tetragonal Ca4SbTe2I in #139; r2SCAN+rVV10; electron DOS mass mde 0.58 m_e; electron effective density of states (Nc) at 300 K 1.1e+19 cm⁻³; energy separation between the two lowest conduction bands 0.00 eV; effective hole mass 0.67 m_e; hole DOS mass mdh 0.76 m_e; effective DOS Nv (T = 300 K) 1.7e+19 cm⁻³
RbCuBr6 in P-1; r2SCAN+rVV10; electron DOS mass mde 1.3 m_e; electron effective density of states (Nc) at 300 K 3.5e+19 cm⁻³; energy separation between the two lowest conduction bands 2.10 eV; effective hole mass 1.4 m_e; hole DOS mass mdh 4.3 m_e; effective DOS Nv (T = 300 K) 2.3e+20 cm⁻³
Ba4PSe2Br in P2/m; r2SCAN+rVV10; electron DOS mass mde 0.53 m_e; electron effective density of states (Nc) at 300 K 9.8e+18 cm⁻³; energy separation between the two lowest conduction bands 1.19 eV; effective hole mass 0.79 m_e; hole DOS mass mdh 1.1 m_e; effective DOS Nv (T = 300 K) 2.7e+19 cm⁻³
trigonal Ag3Co(CN)6 in #162; r²SCAN; electron DOS mass mde 5.2 m_e; electron effective density of states (Nc) at 300 K 3e+20 cm⁻³; energy separation between the two lowest conduction bands 0.00 eV; effective hole mass 2.3 m_e; hole DOS mass mdh 3.9 m_e; effective DOS Nv (T = 300 K) 1.9e+20 cm⁻³
rhombohedral In6IrO12 in #148; r²SCAN; electron DOS mass mde 8.2 m_e; electron effective density of states (Nc) at 300 K 5.9e+20 cm⁻³; energy difference from the first conduction band to the next with the same spin 0.00 eV; effective hole mass 5.4 m_e; hole DOS mass mdh 4.9 m_e; effective DOS Nv (T = 300 K) 2.7e+20 cm⁻³
monoclinic LaFeWO6 in #7; r2SCAN+U; electron DOS mass mde 4.7 m_e; electron effective density of states (Nc) at 300 K 2.5e+20 cm⁻³; energy difference from the first conduction band to the next with the same spin 0.00 eV; effective hole mass 4.9 m_e; hole DOS mass mdh 7.1 m_e; effective DOS Nv (T = 300 K) 4.8e+20 cm⁻³
monoclinic Ba2RuF8 in #12; r²SCAN; electron DOS mass mde 36 m_e; electron effective density of states (Nc) at 300 K 5.5e+21 cm⁻³; energy difference from the first conduction band to the next with the same spin 0.01 eV; hole DOS mass mdh 25 m_e; effective DOS Nv (T = 300 K) 3.1e+21 cm⁻³; energy separation to the next valence band of the same spin 0.72 eV
C8H12Br2N5ORe in P-1; r2SCAN+rVV10; electron DOS mass mde 8.7 m_e; electron effective density of states (Nc) at 300 K 6.4e+20 cm⁻³; energy separation between the two lowest conduction bands 0.02 eV; effective hole mass 17 m_e; hole DOS mass mdh 9.2 m_e; effective DOS Nv (T = 300 K) 7e+20 cm⁻³
triclinic Rb4OsN3 in #2; r2SCAN+rVV10; electron DOS mass mde 1.1 m_e; electron effective density of states (Nc) at 300 K 2.8e+19 cm⁻³; energy difference from the first conduction band to the next with the same spin 0.11 eV; hole DOS mass mdh 18 m_e; effective DOS Nv (T = 300 K) 1.9e+21 cm⁻³; energy separation to the next valence band of the same spin 2.02 eV
monoclinic K2MnCr2Se6 in #12; r2SCAN+rVV10; electron DOS mass mde 1.5 m_e; electron effective density of states (Nc) at 300 K 4.7e+19 cm⁻³; energy difference from the first conduction band to the next with the same spin 0.14 eV; absolute energy difference between the majority- and minority-spin conduction band edges 0.73 eV; effective hole mass 1.6 m_e; hole DOS mass mdh 2.2 m_e
AgZnF6 in P-31c; r²SCAN; electron DOS mass mde 6.9 m_e; electron effective density of states (Nc) at 300 K 4.6e+20 cm⁻³; energy difference from the first conduction band to the next with the same spin 0.00 eV; effective hole mass 2.6 m_e; hole DOS mass mdh 3.3 m_e; effective DOS Nv (T = 300 K) 1.5e+20 cm⁻³
orthorhombic CsZnPuSe3 in #63; r2SCAN+rVV10; electron DOS mass mde 4.4 m_e; electron effective density of states (Nc) at 300 K 2.3e+20 cm⁻³; energy difference from the first conduction band to the next with the same spin 0.06 eV; absolute energy difference between the majority- and minority-spin conduction band edges 1.04 eV; effective hole mass 1.1 m_e; hole DOS mass mdh 1.5 m_e
orthorhombic CaPdAs in #62; r²SCAN; electron DOS mass mde 1.7 m_e; electron effective density of states (Nc) at 300 K 5.8e+19 cm⁻³; energy separation between the two lowest conduction bands 0.00 eV; effective hole mass 0.58 m_e; hole DOS mass mdh 3.0 m_e; effective DOS Nv (T = 300 K) 1.3e+20 cm⁻³
Rb4FeS4 in P42/nmc; r2SCAN+rVV10; electron DOS mass mde 2.5 m_e; electron effective density of states (Nc) at 300 K 1e+20 cm⁻³; energy difference from the first conduction band to the next with the same spin 0.00 eV; absolute energy difference between the majority- and minority-spin conduction band edges 1.14 eV; effective hole mass 2.6 m_e; hole DOS mass mdh 4.0 m_e
orthorhombic DyErAg2Te4 in #35; r2SCAN+rVV10; electron DOS mass mde 0.83 m_e; electron effective density of states (Nc) at 300 K 1.9e+19 cm⁻³; energy separation between the two lowest conduction bands 0.07 eV; effective hole mass 0.43 m_e; hole DOS mass mdh 0.42 m_e; effective DOS Nv (T = 300 K) 6.9e+18 cm⁻³
tetragonal Fr2HgCl2F2 in #139; r2SCAN+rVV10; electron DOS mass mde 0.54 m_e; electron effective density of states (Nc) at 300 K 1e+19 cm⁻³; energy separation between the two lowest conduction bands 3.44 eV; effective hole mass 2.6 m_e; hole DOS mass mdh 4.4 m_e; effective DOS Nv (T = 300 K) 2.3e+20 cm⁻³
monoclinic C12H4Cl4S4 in #14; r2SCAN+rVV10; electron DOS mass mde 12 m_e; electron effective density of states (Nc) at 300 K 9.9e+20 cm⁻³; energy separation between the two lowest conduction bands 0.00 eV; effective hole mass 11 m_e; hole DOS mass mdh 8.6 m_e; effective DOS Nv (T = 300 K) 6.3e+20 cm⁻³
triclinic FeSi4As4 in #1; r²SCAN; electron DOS mass mde 1.7 m_e; electron effective density of states (Nc) at 300 K 5.6e+19 cm⁻³; energy separation between the two lowest conduction bands 0.14 eV; effective hole mass 2.1 m_e; hole DOS mass mdh 3.9 m_e; effective DOS Nv (T = 300 K) 1.9e+20 cm⁻³
monoclinic CsRb2CeF6 in #14; r2SCAN+U; electron DOS mass mde 0.45 m_e; electron effective density of states (Nc) at 300 K 7.6e+18 cm⁻³; energy difference from the first conduction band to the next with the same spin 0.18 eV; absolute energy difference between the majority- and minority-spin conduction band edges 0.02 eV; hole DOS mass mdh 28 m_e; effective DOS Nv (T = 300 K) 3.7e+21 cm⁻³
triclinic C10H18Cl3N2O5Tb in #2; r2SCAN+rVV10; electron DOS mass mde 4.6 m_e; electron effective density of states (Nc) at 300 K 2.5e+20 cm⁻³; energy separation between the two lowest conduction bands 0.06 eV; effective hole mass 7.7 m_e; hole DOS mass mdh 8.4 m_e; effective DOS Nv (T = 300 K) 6.1e+20 cm⁻³
orthorhombic perovskite GdGaO3; r²SCAN; electron DOS mass mde 0.52 m_e; electron effective density of states (Nc) at 300 K 9.4e+18 cm⁻³; energy difference from the first conduction band to the next with the same spin 0.28 eV; effective hole mass 4.9 m_e; hole DOS mass mdh 8.6 m_e; effective DOS Nv (T = 300 K) 6.3e+20 cm⁻³
half-Heusler YPdBi; r²SCAN; electron DOS mass mde 1.5 m_e; electron effective density of states (Nc) at 300 K 4.6e+19 cm⁻³; energy separation between the two lowest conduction bands 1.02 eV; effective hole mass 0.20 m_e; hole DOS mass mdh 0.57 m_e; effective DOS Nv (T = 300 K) 1.1e+19 cm⁻³
monoclinic Ba2GeBr6 in #14; r2SCAN+rVV10; electron DOS mass mde 1.2 m_e; electron effective density of states (Nc) at 300 K 3.3e+19 cm⁻³; energy separation between the two lowest conduction bands 0.08 eV; effective hole mass 1.8 m_e; hole DOS mass mdh 1.7 m_e; effective DOS Nv (T = 300 K) 5.5e+19 cm⁻³
Cs2AgP in Cmcm; r2SCAN+rVV10; electron DOS mass mde 0.70 m_e; electron effective density of states (Nc) at 300 K 1.5e+19 cm⁻³; energy separation between the two lowest conduction bands 0.57 eV; effective hole mass 1.5 m_e; hole DOS mass mdh 1.5 m_e; effective DOS Nv (T = 300 K) 4.4e+19 cm⁻³
orthorhombic CsCuNiF5 in #74; r2SCAN+U; electron DOS mass mde 1.8 m_e; electron effective density of states (Nc) at 300 K 6.1e+19 cm⁻³; energy difference from the first conduction band to the next with the same spin 0.15 eV; absolute energy difference between the majority- and minority-spin conduction band edges 2.45 eV; effective hole mass 8.7 m_e; hole DOS mass mdh 5.3 m_e
Ag3VSe2S2 in Cmm2; r2SCAN+rVV10; electron DOS mass mde 12 m_e; electron effective density of states (Nc) at 300 K 1e+21 cm⁻³; energy separation between the two lowest conduction bands 0.00 eV; effective hole mass 0.81 m_e; hole DOS mass mdh 1.0 m_e; effective DOS Nv (T = 300 K) 2.7e+19 cm⁻³
C10H14CoN4O8 in P-1; r2SCAN+rVV10; electron DOS mass mde 3.0 m_e; electron effective density of states (Nc) at 300 K 1.3e+20 cm⁻³; energy difference from the first conduction band to the next with the same spin 0.15 eV; absolute energy difference between the majority- and minority-spin conduction band edges 0.01 eV; effective hole mass 40 m_e; hole DOS mass mdh 9.1 m_e
orthorhombic CaSbO2Cl in #63; r²SCAN; electron DOS mass mde 1.4 m_e; electron effective density of states (Nc) at 300 K 4.3e+19 cm⁻³; energy separation between the two lowest conduction bands 0.45 eV; effective hole mass 2.1 m_e; hole DOS mass mdh 8.4 m_e; effective DOS Nv (T = 300 K) 6.1e+20 cm⁻³
InGaMoO6 in P42nm; r²SCAN; electron DOS mass mde 0.92 m_e; electron effective density of states (Nc) at 300 K 2.2e+19 cm⁻³; energy separation between the two lowest conduction bands 0.96 eV; effective hole mass 2.0 m_e; hole DOS mass mdh 1.9 m_e; effective DOS Nv (T = 300 K) 6.6e+19 cm⁻³
monoclinic Zn2As2O7 in #15; r²SCAN; electron DOS mass mde 0.34 m_e; electron effective density of states (Nc) at 300 K 5e+18 cm⁻³; energy separation between the two lowest conduction bands 1.94 eV; effective hole mass 1.5 m_e; hole DOS mass mdh 2.1 m_e; effective DOS Nv (T = 300 K) 7.5e+19 cm⁻³
monoclinic ordered Zr0.5Ti0.5IrBi in #6; r²SCAN; electron DOS mass mde 0.15 m_e; electron effective density of states (Nc) at 300 K 1.5e+18 cm⁻³; energy separation between the two lowest conduction bands 0.42 eV; effective hole mass 0.73 m_e; hole DOS mass mdh 2.1 m_e; effective DOS Nv (T = 300 K) 7.5e+19 cm⁻³
HgCdS2 in R-3m; r2SCAN+rVV10; electron DOS mass mde 0.24 m_e; electron effective density of states (Nc) at 300 K 2.9e+18 cm⁻³; energy separation between the two lowest conduction bands 3.31 eV; effective hole mass 0.71 m_e; hole DOS mass mdh 4.5 m_e; effective DOS Nv (T = 300 K) 2.4e+20 cm⁻³